First-principles data

TaAgS2 (P63/mmc) | HSE (remark: doubtful: it includes the strain energy of another functional's geometry) | formation energy -0.91 eV/atom
BaMgO2 (Pnma) | r²SCAN | formation energy -2.79 eV/atom
Ta4CoP (P4/mcc) | GGA-PBEsol | formation energy -0.52 eV/atom
HfZrS2Te2 (C2/m), sheet, 1 layer thick | r2SCAN+D3(BJ) | formation energy -1.34 eV/atom
Hf3Si (I-4) | GGA-PBEsol | formation energy -0.54 eV/atom
NiGe2 (Fm-3m) | GAM (remark: doubtful: it includes the strain energy of another functional's geometry) | formation energy -0.11 eV/atom
Ba2NiN2 (I4/mmm) | r2SCAN+rVV10 | formation energy -0.67 eV/atom
MgIn3Sn2 (Cmmm) | SevenNet-l3i5 (machine-learned potential) (remark: doubtful: it relaxed to a cell whose proportions differ from the given one's by over 8%) | formation energy -0.01 eV/atom
MoNbAs3 (C2/m) | HSE (remark: doubtful: it includes the strain energy of another functional's geometry) | formation energy -0.41 eV/atom
LaAu4AgGa2 (R-3m) | r²SCAN | formation energy -0.42 eV/atom
BaMgAu (P-62m) | rMS-RPBEl (remark: doubtful: it includes the strain energy of another functional's geometry) | formation energy -0.53 eV/atom
SnPO3F (P21/c) | rVV10 | formation energy -2.17 eV/atom
BiSbO4 (I41/a) | GGA-PBEsol | formation energy -1.33 eV/atom
TiTa3NbC4 (Cm) | GGA-PBEsol | formation energy -0.75 eV/atom
Mg4HfZrTi2O12 (R3) | SevenNet-0+D3(BJ) (machine-learned potential) | formation energy -3.12 eV/atom
CdZn3S3Te (Imm2) | HSE | formation energy -0.76 eV/atom